Formula	Space group	Case	Functional	Remark	Result
α-Al2O3	-	zirconium-calcium pair (Zr_{Al}–Ca_{Al}), global-minimum configuration found for each charge state	HSE06	the supercell may bias an open shell's anisotropy; not checked against measurements	rate of change of the formation energy with equibiaxial tensile strain in (001), charge +1, Fermi level at the top of the valence band -578 meV/%; dE_f/dε for uniaxial stress ∥ [100] (ε > 0 in tension, q = +1, EF = E_VBM, min. over orientations) -233 meV/%; upper limit over orientations of the formation energy vs. tensile strain slope, uniaxial stress along [100], charge +1, Fermi energy at the valence band edge -184 meV/%
o-HfO2	Pca2_1, orthorhombic	strontium-carbon pair (Sr_{Hf}–C_{O}), global-minimum configuration found for each charge state	DD-r²SCAN	the supercell may bias an open shell's anisotropy; not checked against measurements	rate of change of the formation energy with equibiaxial tensile strain in (001), charge -1, Fermi level at the top of the valence band -257 meV/%; formation energy strain slope, uniaxial tension ∥ [100], q = -1, EF − E_VBM = 0 -84 meV/%
β-Ga2O3	C2/m, monoclinic	nitrogen-calcium pair (N_{O}–Ca_{Ga}), global-minimum configuration found for each charge state	HSE06	the supercell may bias an open shell's anisotropy; not checked against measurements	rate of change of the formation energy with equibiaxial tensile strain in (001), charge +3, Fermi level at the top of the valence band -243 meV/%; formation energy strain slope, uniaxial tension ∥ [100], q = +3, EF − E_VBM = 0 2 meV/%